Sr2ZnH6 (P-3m1)
functional: M06-SX
calculated direct gap Eg,dir: 3.169 eV
directional harmonic mean hole mass ⟨1/mh*⟩⁻¹: 0.410 m₀

75R-SiC (R3m)
functional: B3LYP
calculated direct gap Eg,dir: 4.781 eV
measured: SiC (cubic, F-43m): smallest direct gap 6.0 eV (300 K)

SrZrO3 (Pnma)
functional: HSE06 hybrid DFT
calculated direct gap Eg,dir: 5.367 eV

C26H26S2 (P-1), P = 1 GPa
functional: DD-r²SCANH
calculated direct gap Eg,dir: 3.915 eV

CuZnHgBSe4 (I-4), uniaxially strained by -0.5% along [100]
functional: HSE06 hybrid DFT
calculated direct gap Eg,dir: 1.332 eV
directional harmonic mean hole mass ⟨1/mh*⟩⁻¹: 0.280 m₀

ordered MgS0.8Te0.2 (I-4)
functional: DFT-LDA
calculated direct gap Eg,dir: 2.932 eV

TiSi3O8 (P2/m)
functional: GW (G0W0@PBE)
calculated direct gap Eg,dir: 3.320 eV

C2H6N10S2 (P-1)
functional: HSEsol
calculated direct gap Eg,dir: 3.425 eV

Hg2Cd3Se4Te (Imm2)
functional: HSE06 hybrid DFT
calculated direct gap Eg,dir: 0.577 eV

Cu4Al2InBS8 (C2), -0.5% (001) biaxial strain
functional: DD-r²SCANH
calculated direct gap Eg,dir: 2.749 eV

Mg2In2O5 (P63/mmc)
functional: RS-DDH
calculated direct gap Eg,dir: 3.855 eV
median photon energy of the optical transitions: 10.77 eV

Mg4S2SeTe (P3m1), +1% (0001) biaxial strain
functional: GGA-PBEsol
calculated direct gap Eg,dir: 1.440 eV

SnPt3S8 (C2/m)
functional: HSE06 hybrid DFT
calculated direct gap Eg,dir: 2.080 eV

BaAl2In2O7 (P63/m), P = 4.5 GPa
functional: HSEsol
calculated direct gap Eg,dir: 5.031 eV
directional harmonic mean hole mass ⟨1/mh*⟩⁻¹: 1.747 m₀
Hill-averaged shear modulus GH: 67.20 GPa
Hill Young's modulus EH: 177.7 GPa
elastic stiffness c11: 252.1 GPa
elastic stiffness c12: 131.7 GPa

C14H8Hg2I4S6 (P-1), +0.75% (001) biaxial strain
functional: r²SCANh
calculated direct gap Eg,dir: 2.730 eV

WMo2S2Se4 (Cm), -3.6% (001) biaxial strain
functional: GFN1-xTB (tight binding)
calculated direct gap Eg,dir: 1.446 eV